{"compound": "CuNi5B6", "space_group": "Cm", "method": "r2SCAN", "calculated density [g cm⁻³]": 6.620, "mean nearest-neighbour distance [Å]": 1.899, "unit cell dimension a [Å]": 4.806, "b lattice parameter [Å]": 8.312, "c-axis lattice parameter [Å]": 5.535, "lattice parameter β (conventional cell) [deg]": 106.8}
{"compound": "In2GaBP4", "space_group": "Pmm2", "method": "r2SCAN", "calculated density [g cm⁻³]": 4.424, "mean nearest-neighbour distance [Å]": 2.236, "unit cell dimension a [Å]": 3.805, "b lattice parameter [Å]": 7.634, "c-axis lattice parameter [Å]": 5.609, "average P nearest-neighbor distance [Å]": 2.137}
{"compound": "BaCdS2", "space_group": "R-3m", "method": "HSE06", "calculated density [g cm⁻³]": 3.342, "mean nearest-neighbour distance [Å]": 2.531, "unit cell dimension a [Å]": 4.862, "mean distance d_avg of the 2 nearest atoms from the Cd site [Å]": 2.314}
{"compound": "Sr2SbSnP", "space_group": "P21/m", "method": "r2SCAN", "calculated density [g cm⁻³]": 4.397, "mean nearest-neighbour distance [Å]": 2.821, "unit cell dimension a [Å]": 7.120, "b lattice parameter [Å]": 4.461, "c-axis lattice parameter [Å]": 11.12, "lattice parameter β (conventional cell) [deg]": 107.2}
{"compound": "Hg2SeTe", "space_group": "R3m", "method": "r2SCAN", "calculated density [g cm⁻³]": 7.770, "mean nearest-neighbour distance [Å]": 2.734, "unit cell dimension a [Å]": 4.514, "c-axis lattice parameter [Å]": 44.16, "mean distance d_avg of the 4 nearest atoms from the Hg site [Å]": 2.765}
{"compound": "Ni2AuAl", "space_group": "P4/mmm", "method": "r2SCAN", "calculated density [g cm⁻³]": 11.13, "mean nearest-neighbour distance [Å]": 2.604, "unit cell dimension a [Å]": 3.760, "c-axis lattice parameter [Å]": 3.603, "mean distance d_avg of the 12 nearest atoms from the Al site [Å]": 2.622}
{"compound": "BaCaCdZn", "space_group": "F-43m", "method": "r2SCAN", "calculated density [g cm⁻³]": 4.698, "mean nearest-neighbour distance [Å]": 3.442, "unit cell dimension a [Å]": 7.949, "mean distance d_avg of the 8 nearest atoms from the Cd site [Å]": 3.442}
{"compound": "Ge3SSe2SnTe", "space_group": "Pm", "method": "r2SCAN+rVV10", "calculated density [g cm⁻³]": 5.349, "mean nearest-neighbour distance [Å]": 2.580, "unit cell dimension a [Å]": 4.752, "b lattice parameter [Å]": 3.901, "c-axis lattice parameter [Å]": 10.96, "lattice parameter β (conventional cell) [deg]": 90.82}